amorphous SiO2 surface with 4.1 OH groups per nm², band of the O-H stretch of hydrogen-bonded OH bonded to Si (the higher in wavenumber of 2 such; one mode per cell) at the reacting site after the step (O)2Hf(NEtMe)2* + H2O → (O)2Hf(NEtMe)(OH)* + HNEtMe (earlier: Hf(NEtMe)4 binds at O-H and loses NEtMe as HNEtMe, then the grafted group loses NEtMe as HNEtMe to another O-H), 1.5 nm² per periodic cell
functional: DFT (PBEsol)
remark: one small patch, and a learned potential made the glass; the product may have lower forms
bond length averaged over the stretching bonds: 0.993 angstrom